CaO4Cl2, two-dimensional (2D) nanosheet / TM / conduction band minimum below the vacuum level 2.72 eV
(11-20)-oriented rhombohedral HgIn4As4Se surface in No. 160, 8.6 Å film / DFT (PBEsol) / conduction band minimum below the vacuum level 4.21 eV
(11-20)-oriented trigonal InB2P2As surface in No. 156, 5.2 Å film / HISS (remark: doubtful: this k-mesh is coarse for a metal) / conduction band minimum below the vacuum level 4.22 eV
MoO2Cl2, two-dimensional (2D) nanosheet / DFT (PBEsol) / conduction band minimum below the vacuum level 5.88 eV